At the ωB97M-V/SMD//B3LYP-D4 level, the intermediate state in Sc-O bond cleavage by HCl(aq) in Sc2O3 modeled as the cluster Sc(OH)F(H2O)-OSc(OH)2(H2O) (3 further explicit waters, etchant at 1 mol/L, its parts already together, a path on which the metal first binds the new group; at this point: with the bond whole and a new group other than water on the metal) shows a Sc–O(leaving group) Wiberg bond index of 0.45, an IAO charge on the central Sc atom of 1.28 e, an IAO charge on the leaving O of -0.83 e and a WBI(Sc–Cl, new bond) of 0.62.